Calculated properties

WC predicts that Hf2NbRh6Zn3 (Immm) (remark: doubtful: it includes the strain energy of another functional's geometry) has a mixing enthalpy with respect to Fm-3m HfRh2Zn and Fm-3m NbRh2Zn of -3.890 meV per atom.